Calculated properties

At the DFT-PBE level, the (211) surface plane of YB6 (Pm-3m, #221) shows a specific surface energy of 1.88 J/m2.
At the PBE level, Au3Ag/Au(111), 150 °C, 100 Pa shows an E_exch with layer 2 (minimum) of -0.19 eV, a barrier for the reaction of atomic oxygen with atomic hydrogen of 0.77 eV, an Ea(OH + H) of 0.39 eV and a log₁₀(t_clean/s) of 5.86.
At the DFT-HSE06 level, K6Zn2O5 (C2/m, #12) shows a computed smallest direct gap of 2.99 eV.
According to DFT-r2SCAN, La2MgGe2 (P4/mbm) has a heat of formation of -0.85 eV atom⁻¹.